HfN (hafnium mononitride) in P63/mmc, No. 194, (10-10) face, d_slab = 8.2 Å by PET-OMAD-S (machine-learned potential) -> E_surf 2.04 J/m^2
TcO2 in P21/c, (010) surface, 9.5 Å film by DFT-PBEsol -> E_surf 1.82 J/m^2
layered hexagonal aluminium nitride, (11-20) face, d_slab = 9.9 Å by DFT (LDA) (remark: doubtful: it includes the strain energy of another functional's geometry) -> E_surf 2.36 J/m^2
monoclinic niobium(IV) telluride, (010) face, d_slab = 3.6 Å by DFT-PBE -> E_surf 0.43 J/m^2